Computed values

HSE06 predicts that Sb substituting for Ag in PtAg3 (Pm-3m) (1 in 24) has an electronic density of states near the Fermi level (within about 0.4 eV) of 0.213 states/eV per atom.
r2SCAN+rVV10 gives a (1 0 0)-oriented surface of Fe₆Ga₂Al intermetallic (C2/m, no. 12) (5.9 Å slab) an electronic density of states near the Fermi level (within about 0.2 eV) of 0.519 states/eV per atom, a spin polarization P close to the Fermi level of -26.75 % and a largest single-site spin moment (m_max) of 3.164 μB.
r2SCAN predicts that the point defect Mn_Ni (site 4 of 5) in Co₂Pd₇Ni₅ intermetallic (P3m1, no. 156) (doped with 20% manganese) has a lattice parameter a of 2.696 Å, a unit cell dimension c of 29.64 Å, an average nearest-neighbor distance at the 12-coordinate dopant site of 2.643 Å and a relative change in mean atomic volume of 1.806 %.
SOGGA predicts that the point defect v_Ag⁰ (site 2 of 3) in Ag₃Cu intermetallic (P4/nmm, no. 129) (32-atom supercell) has an electronic density of states near the Fermi level (within about 0.4 eV) of 0.295 states/eV per atom.
PET-OMat-S (machine-learned potential) gives the (101) surface of Mn2Al (I4/mmm) (10.5 Å film) a surface formation energy of 2.61 J m-2.
r2SCAN predicts that the point defect B_N (next to 1 Mo and 5 Ta) in Ta₃MoN₄ (tantalum molybdenum nitride) (P2/m, no. 10) (1 in every 16 substituted) has a lattice parameter a of 5.017 Å, a cell length b of 2.918 Å, a unit cell dimension c of 5.827 Å, an average nearest-neighbor distance at the 6-coordinate dopant site of 2.237 Å and a relative change in mean atomic volume of 1.082 %.
rVV10 predicts that a nanosheet of ZrSnSe₄ (zirconium tin selenide) (Pmn2₁, no. 31) (2-layer) has a calculated band gap of 0.00 eV.
r2SCAN predicts that Mg₂CdZn₂Te₅ (magnesium cadmium zinc telluride) (I-4m2, no. 119) has a m_e* of 0.15 m_0.